{"compound": "SmScAs2", "space_group": "R-3m", "method": "hybrid DFT (HSE06)", "mean density of states in a window of roughly ±0.4 eV centred on EF [states/eV per atom]": 0.141, "spin polarization ratio near the Fermi energy [%]": 50.17, "largest atomic spin magnetic moment [μ_B]": 4.980}
{"compound": "MgNbFeCo", "space_group": "P4/mmm, tetragonal", "system": "2 + 2 superlattice", "method": "DFT (PBEsol)", "mean density of states in a window of roughly ±0.4 eV centred on EF [states/eV per atom]": 0.648}
{"compound": "VCr2", "space_group": "Fd-3m, cubic", "method": "revTPSS", "mean density of states in a window of roughly ±0.4 eV centred on EF [states/eV per atom]": 1.206}
{"compound": "PbSiGe6C2", "space_group": "Imm2, orthorhombic", "system": "1 + 1 superlattice", "method": "r2SCAN-L", "remark": "doubtful", "mean density of states in a window of roughly ±0.4 eV centred on EF [states/eV per atom]": 0.246}
{"compound": "Ta8MnFeP2", "space_group": "P422, tetragonal", "system": "1 + 1 superlattice", "method": "MS0", "mean density of states in a window of roughly ±0.4 eV centred on EF [states/eV per atom]": 0.759, "spin polarization ratio near the Fermi energy [%]": -8.81, "largest atomic spin magnetic moment [μ_B]": 1.382}
{"compound": "Pt2Mo-type MoNi2", "method": "optB86b-vdW", "mean density of states in a window of roughly ±0.4 eV centred on EF [states/eV per atom]": 0.721}
{"compound": "Sc2Ni8ZnAu", "space_group": "P-4m2, tetragonal", "system": "2 + 2 superlattice", "method": "DFT (PBEsol)", "mean density of states in a window of roughly ±0.4 eV centred on EF [states/eV per atom]": 0.914}
{"compound": "Fe2PtPdSi2", "space_group": "P4mm, tetragonal", "method": "rSCAN", "mean density of states in a window of roughly ±0.4 eV centred on EF [states/eV per atom]": 0.467, "spin polarization ratio near the Fermi energy [%]": -68.35, "largest atomic spin magnetic moment [μ_B]": 2.132}
{"compound": "TaCo2Al", "space_group": "Fm-3m", "method": "DFT (PBEsol)", "mean density of states in a window of roughly ±0.4 eV centred on EF [states/eV per atom]": 0.529, "spin polarization ratio near the Fermi energy [%]": 1.84, "Hill shear modulus [GPa]": 107.4, "Hill-averaged Young's modulus [GPa]": 276.8, "elastic modulus C11 [GPa]": 321.8, "elastic modulus C12 [GPa]": 166.8}
{"compound": "TiCo2AsP", "space_group": "P3m1, trigonal", "system": "1 + 1 superlattice", "method": "DFT (PBEsol)", "remark": "doubtful: the average over energy may be far from the value at the Fermi level itself, and can even change the other way", "mean density of states in a window of roughly ±0.4 eV centred on EF [states/eV per atom]": 0.795}
{"compound": "CuNi", "space_group": "P-6m2", "system": "1 + 1 superlattice", "method": "SOGGA", "mean density of states in a window of roughly ±0.4 eV centred on EF [states/eV per atom]": 1.204}
{"compound": "Sn2Zn2TeSSe2", "space_group": "P3m1", "system": "2 + 2 superlattice", "method": "r2SCAN+rVV10", "mean density of states in a window of roughly ±0.4 eV centred on EF [states/eV per atom]": 0.097}
{"compound": "TiB", "space_group": "Pnma", "method": "DFT (r2SCAN)", "mean density of states in a window of roughly ±0.4 eV centred on EF [states/eV per atom]": 0.492}
{"compound": "ordered TiSe0.5S0.5", "space_group": "P-3m1, trigonal", "system": "2 + 2 superlattice", "method": "DFT (PBEsol)", "mean density of states in a window of roughly ±0.4 eV centred on EF [states/eV per atom]": 0.593}
{"compound": "LaIrAs", "space_group": "I41md, tetragonal", "method": "SCAN", "mean density of states in a window of roughly ±0.4 eV centred on EF [states/eV per atom]": 0.589}
{"compound": "YTiGe", "space_group": "P4/nmm, tetragonal", "method": "hybrid DFT (HSE06)", "mean density of states in a window of roughly ±0.4 eV centred on EF [states/eV per atom]": 0.693}
{"compound": "CaMnAsH", "space_group": "P4/nmm", "method": "DFT (r2SCAN)", "mean density of states in a window of roughly ±0.4 eV centred on EF [states/eV per atom]": 0.410, "spin polarization ratio near the Fermi energy [%]": -6.25, "largest atomic spin magnetic moment [μ_B]": 2.406}
{"compound": "AgAuCu2Co2Sn2", "space_group": "Pmmm, orthorhombic", "system": "2 + 2 superlattice", "method": "vdW-DF-cx", "mean density of states in a window of roughly ±0.4 eV centred on EF [states/eV per atom]": 0.771, "spin polarization ratio near the Fermi energy [%]": -18.27, "largest atomic spin magnetic moment [μ_B]": 0.599}
{"compound": "La2PdPtGe4", "space_group": "Amm2, orthorhombic", "system": "1 + 1 superlattice", "method": "DFT (PBEsol)", "mean density of states in a window of roughly ±0.4 eV centred on EF [states/eV per atom]": 0.392}
{"compound": "Pt5Cd", "space_group": "Cmmm, orthorhombic", "method": "DFT (r2SCAN)", "mean density of states in a window of roughly ±0.4 eV centred on EF [states/eV per atom]": 0.848}
{"compound": "Ni2BC", "space_group": "Amm2, orthorhombic", "system": "3 + 3 superlattice", "method": "DFT (r2SCAN)", "mean density of states in a window of roughly ±0.4 eV centred on EF [states/eV per atom]": 0.443}
{"compound": "LaAg2Al2", "space_group": "I4/mmm, tetragonal", "method": "SCAN", "mean density of states in a window of roughly ±0.4 eV centred on EF [states/eV per atom]": 0.594}
{"compound": "V2CoNiSi2", "space_group": "P-6m2, hexagonal", "system": "1 + 1 superlattice", "method": "hybrid DFT (HSE06)", "mean density of states in a window of roughly ±0.4 eV centred on EF [states/eV per atom]": 0.455}
{"compound": "Rh10SnPb", "space_group": "Cmmm, orthorhombic", "system": "1 + 1 superlattice", "method": "DFT (PBEsol)", "mean density of states in a window of roughly ±0.4 eV centred on EF [states/eV per atom]": 1.228}